Calculated properties

SevenNet-0 (machine-learned potential) predicts that C3Ge3Si5Sn in P3m1 (remark: doubtful: it relaxed to a cell whose proportions differ from the given one's by over 8%) has a lowest optical-branch frequency at the BZ center (negative for an imaginary mode) of 40.01 cm^-1.
PET-MAD-S 1.6 (machine-learned potential) gives Ru2PS2Br in P21 a lowest optical-branch frequency at the BZ center (negative for an imaginary mode) of 145.5 cm^-1.
WC predicts that a sheet of Ge2SSe (+2% biaxial strain in its plane) has a lowest optical-branch frequency at the BZ center (negative for an imaginary mode) of 70.77 cm^-1.
DFT (LDA) predicts that a sheet of Pt2STe has a lowest optical-branch frequency at the BZ center (negative for an imaginary mode) of 105.7 cm^-1.
SevenNet-0 (machine-learned potential) predicts that KCuH2O2 in Pm has a lowest optical-branch frequency at the BZ center (negative for an imaginary mode) of 26.26 cm^-1.
Stillinger-Weber (force field) gives Cd3Se2Te2Zn in P3m1 (-3% [0001] uniaxial strain) a lowest optical-branch frequency at the BZ center (negative for an imaginary mode) of 41.45 cm^-1.
DFT-PBE predicts that ordered Sc0.5Al0.5N in P3m1 (external pressure of 16 GPa) (remark: doubtful) has a lowest optical-branch frequency at the BZ center (negative for an imaginary mode) of 107.8 cm^-1.
DFT-PBEsol gives InLi in Fd-3m a lowest optical-branch frequency at the BZ center (negative for an imaginary mode) of 132.5 cm^-1.
SevenNet-l3i5 (machine-learned potential) gives B2FeMoW in Cmmm a lowest optical-branch frequency at the BZ center (negative for an imaginary mode) of 105.8 cm^-1.
DFT-PBEsol predicts that HfSSi in P4/nmm (external pressure of 6 GPa) has a lowest optical-branch frequency at the BZ center (negative for an imaginary mode) of 106.9 cm^-1.
PET-OMat-S (machine-learned potential) predicts that a sheet of WMoSe4 (+2.4% uniaxial strain along a shortest lattice vector) has a lowest optical-branch frequency at the BZ center (negative for an imaginary mode) of 99.44 cm^-1.
PET-MAD-S 1.6 (machine-learned potential) gives NaLuAl4 in Pm (remark: doubtful: it relaxed to a cell whose proportions differ from the given one's by over 8%) a lowest optical-branch frequency at the BZ center (negative for an imaginary mode) of 43.85 cm^-1.